DFT results

r2SCAN ΔSCF predicts that the Al_{Ti}-Nb_{Ti} associate in tetragonal TiSrO3 (I4/mcm) (charge 0, atom: Nb with 6 O at 1.96 to 1.99 Å, part of the defect) (remark: such values missed their lab check, which had only other elements) has a ΔE_B(Nb 3d) relative to Nb_Ti (q = +1) of -0.01 eV, an initial-state contribution to the Nb 3d core-level shift relative to substitutional Nb on the Ti site in charge state +1 of -0.02 eV and a final-state contribution to the Nb 3d core-level shift relative to Nb on the Ti site in charge state +1 of 0.01 eV.

r2SCAN ΔSCF gives Mg on Zr's site next to Nb on Zr's site in monoclinic ZrO2 (P21/c) (charge -1, atom: Nb with 7 O at 1.85 to 2.34 Å, part of the defect) (remark: such values missed their lab check, which had only other elements) a ΔE_B(Nb 3d) relative to Nb_Zr (q = +1) of -0.47 eV, an initial-state contribution to the Nb 3d core-level shift relative to substitutional Nb on the Zr site in charge state +1 of -0.53 eV and a final-state contribution to the Nb 3d core-level shift relative to Nb on the Zr site in charge state +1 of 0.06 eV.